Calculated properties

We ran scalar-relativistic ωB97M-V on a pair of neutral Na and Cs atoms in vacuum (lowest state identified, spin-unrestricted SCF) (remark: unlike r2SCAN's) and found that its net number of unpaired spins (0.6 Å apart) is 0.00. When a pair of neutral Ir and Pb atoms in vacuum (lowest state identified, spin-unrestricted SCF) is calculated with scalar-relativistic r²SCAN, the net number of unpaired spins (0.5 Å apart) is 1, the net number of unpaired spins (0.6 Å apart) is 1, the net number of unpaired spins (0.7 Å apart) is 1, the net number of unpaired spins (0.8 Å apart) is 1, the net number of unpaired spins (0.9 Å apart) is 1 and the net number of unpaired spins (1 Å apart) is 1. We ran scalar-relativistic r²SCAN on an isolated pair of neutral As and Kr atoms (lowest electronic state found, spin-unrestricted) and found that its net number of unpaired spins (0.7 Å apart) is 1, its net number of unpaired spins (0.8 Å apart) is 1, its net number of unpaired spins (0.9 Å apart) is 1, its net number of unpaired spins (1 Å apart) is 1, its net number of unpaired spins (1.1 Å apart) is 1 and its net number of unpaired spins (1.2 Å apart) is 1. When a pair of neutral C and Hf atoms in vacuum (lowest state identified, spin-unrestricted SCF) is calculated with scalar-relativistic PBE0 (remark: unlike r2SCAN's), the net number of unpaired spins (0.25 Å apart) is 2, the net number of unpaired spins (0.3 Å apart) is 2, the net number of unpaired spins (0.35 Å apart) is 2, the net number of unpaired spins (0.6 Å apart) is 2, the net number of unpaired spins (1.1 Å apart) is 0.00 and the net number of unpaired spins (1.3 Å apart) is 0.00.